Calculated properties

## a-SiO₂ with a surface OH coverage of 4.1 per nm², reaction O-H* + MoO2Cl2 → O-MoO2Cl* + HCl at a full inhibitor layer of HCOOH (bound by HCOOH + OH* → CHO2* + H2O; 4.1 per nm²), less one molecule per cell,, lateral cell area 1.45 nm², under 10 Pa of gas
transition-state theory on HSE06-D3(BJ)//r2SCAN+rVV10 results
remark: not checked against measurements; one patch of a glass that a learned potential made; the slab has a lower form; with estimated vibrations
Arrhenius activation energy for reaction from the adsorbed state (400 °C): 1.50 eV
log10(k/s⁻¹) from the adsorbed state at 400 °C: 2.0
log10 k_r (reverse reaction, k_r in s⁻¹) at 400 °C: 8.7
E_a for desorption of the gaseous product (Arrhenius, 400 °C): 0.42 eV
log10(k_des/s⁻¹) of the gaseous product at 400 °C: 12.6
log10 of the probability of reaction per gas-surface collision at 400 °C: -7.7

## amorphous Si₃N₄ with 4.3×10¹⁴ cm⁻² NH₂ and 4.3×10¹⁴ cm⁻² NH, reaction N-H* + MoCl5 → N-MoCl4* + HCl, lateral cell area 1.16 nm², under 10 Pa of gas
transition-state theory on r2SCAN+rVV10 results
remark: this method missed its lab check on sticking probabilities; includes a surface proton's move; its edge-sharing tetrahedra may be unusually reactive; one patch of a glass that a learned potential made; the slab has a lower form
Arrhenius activation energy for reaction from the adsorbed state (250 °C): 1.45 eV
log10 of the frequency factor for reaction of the adsorbed molecule in s⁻¹ at 250 °C: 12.4
log10(k/s⁻¹) from the adsorbed state at 250 °C: -1.5